Simulation summary

Q: What does GGA-PBEsol give for a Ta₂NbAl₂(101) slab (space group P4/mbm, tetragonal) (slab thickness = 12.4 Å)?
A: The surface energy σ is 2.60 J m-2.

Task: estimate the r²SCAN result for a Zr₂O(001) slab (space group P4₂/mnm, tetragonal) (slab thickness = 6.5 Å).
Answer: surface energy σ 1.87 J m-2

Task: estimate the r²SCAN result for the (100) surface of Ag2Al (space group C2/m) (14.8 Å film).
Answer: surface energy σ 1.09 J m-2

Task: estimate the PET-OMAD-S (machine-learned potential) result for the (010) surface of WMoGe4 (space group Cmmm) (16.4 Å film).
Answer: surface energy σ 1.63 J m-2

Task: estimate the PBEsol+D3 result for a GaO(010) slab (space group Immm, orthorhombic) (slab thickness = 6.0 Å) (remark: doubtful: it includes the strain energy of another functional's geometry).
Answer: surface energy σ 0.87 J m-2

Task: estimate the r²SCAN result for a ScRuPtSn(100) slab (space group I4̄m2, tetragonal) (slab thickness = 6.4 Å).
Answer: surface energy σ 1.70 J m-2

Q: What does rev-vdW-DF2 give for an AgCu₄(001) slab (space group C2/m, monoclinic) (slab thickness = 8.2 Å) (remark: doubtful: it includes the strain energy of another functional's geometry)?
A: The surface energy σ is 1.79 J m-2.

Q: What does TM give for a Sc₃BiTe₂(110) slab (space group I4/mmm, tetragonal) (slab thickness = 5.8 Å) (remark: doubtful: it includes the strain energy of another functional's geometry)?
A: The surface energy σ is 0.43 J m-2.

Task: estimate the PET-OMat-S (machine-learned potential) result for a BaWFeP₂(100) slab (space group I4̄m2, tetragonal) (slab thickness = 5.8 Å).
Answer: surface energy σ 1.30 J m-2

Q: What does r²SCAN give for a Ti₃TaAl₂C₂(112̄0) slab (space group P3m1, trigonal) (slab thickness = 7.6 Å)?
A: The surface energy σ is 2.72 J m-2.

Q: What does MACE-MPA-0 (machine-learned potential) give for a Pd₆SiSb₂(101̄0) slab (space group P6̄2m, hexagonal) (slab thickness = 18.1 Å)?
A: The surface energy σ is 0.80 J m-2.

Task: estimate the SG4 result for a NiV₂Se₄(010) slab (space group C2/m, monoclinic) (slab thickness = 8.3 Å) (remark: doubtful: it includes the strain energy of another functional's geometry).
Answer: surface energy σ 0.77 J m-2

Task: estimate the HSE result for a Hf₄NbC₂N₃(010) slab (space group Cm, monoclinic) (slab thickness = 6.8 Å) (remark: doubtful: it includes the strain energy of another functional's geometry).
Answer: surface energy σ 1.63 J m-2

Task: estimate the HSE result for a Ti₂Ni₂CuAl₅(100) slab (space group P4/mbm, tetragonal) (slab thickness = 13.0 Å) (remark: doubtful: it includes the strain energy of another functional's geometry).
Answer: surface energy σ 2.03 J m-2

Task: estimate the MS-B86bl result for a RhPdAs(100) slab (space group P4/nmm, tetragonal) (slab thickness = 9.6 Å) (remark: doubtful: it includes the strain energy of another functional's geometry).
Answer: surface energy σ 1.30 J m-2

Q: What does HISS+SOC give for a PdAu₂Sn₂Sb₂(110) slab (space group C2/m, monoclinic) (slab thickness = 7.9 Å) (remark: doubtful: it includes the strain energy of another functional's geometry)?
A: The surface energy σ is 0.63 J m-2.

Task: estimate the mBEEF result for a Cr₃Si₄(110) slab (space group I4/mmm, tetragonal) (slab thickness = 8.5 Å) (remark: doubtful: it includes the strain energy of another functional's geometry).
Answer: surface energy σ 1.91 J m-2

Q: What does HSE give for the (010) surface of Pb2Sn2HgS5 (space group Cm) (6.2 Å film)?
A: The surface energy σ is 0.26 J m-2.

Q: What does sX-LDA give for an ordered Ga₀.₄Al₀.₆As₀.₂Sb₀.₈(010) slab (space group Cm, monoclinic) (slab thickness = 8.6 Å) (remark: doubtful: it includes the strain energy of another functional's geometry)?
A: The surface energy σ is 0.70 J m-2.

Task: estimate the r2SCAN+D3(BJ) result for a NaMg₂InSe₄(100) slab (space group I4̄2m, tetragonal) (slab thickness = 12.5 Å).
Answer: surface energy σ 0.75 J m-2

Task: estimate the r²SCAN result for a PbBrI(010) slab (space group Pnma, orthorhombic) (slab thickness = 11.2 Å).
Answer: surface energy σ 0.21 J m-2

Q: What does HISS give for a MgMnF₄(001) slab (space group C2/c, monoclinic) (slab thickness = 3.6 Å) (remark: doubtful: it includes the strain energy of another functional's geometry)?
A: The surface energy σ is 0.51 J m-2.

Task: estimate the r²SCAN result for an ordered Hf₀.₅Zr₀.₅N(112̄0) slab (space group P6₃/mmc, hexagonal) (slab thickness = 4.8 Å).
Answer: surface energy σ 2.70 J m-2

Q: What does r²SCAN give for a TaCo₃(100) slab (space group I4/mmm, tetragonal) (slab thickness = 7.2 Å)?
A: The surface energy σ is 2.75 J m-2.

Q: What does r²SCAN give for the (010) surface of SrCaZnAs2 (space group Cmc21) (8.2 Å film)?
A: The surface energy σ is 0.85 J m-2.

Task: estimate the DFT-LDA result for the (11-20) surface of BaMgAsH (space group P3m1) (9.0 Å film) (remark: doubtful: it includes the strain energy of another functional's geometry).
Answer: surface energy σ 0.86 J m-2

Q: What does MACE-MPA-0 (machine-learned potential) give for an Au₂Al(100) slab (space group Pnma, orthorhombic) (slab thickness = 13.6 Å)?
A: The surface energy σ is 0.93 J m-2.

Task: estimate the r²SCAN result for the (010) surface of In2PAs (space group Cm) (6.3 Å film).
Answer: surface energy σ 0.68 J m-2

Task: estimate the r2SCAN+SOC result for a Nb₅In₂(001) slab (space group C2/m, monoclinic) (slab thickness = 14.7 Å).
Answer: surface energy σ 2.12 J m-2

Task: estimate the GGA-PBEsol result for a VW₂Si₆(010) slab (space group Immm, orthorhombic) (slab thickness = 11.7 Å).
Answer: surface energy σ 2.69 J m-2

Task: estimate the MACE-MPA-0 (machine-learned potential) result for a BaMgPdAl(112̄0) slab (space group R3m, rhombohedral) (slab thickness = 11.2 Å).
Answer: surface energy σ 0.63 J m-2

Q: What does HSE give for the (110) surface of In2PSb (space group I-42d) (4.4 Å film)?
A: The surface energy σ is 0.41 J m-2.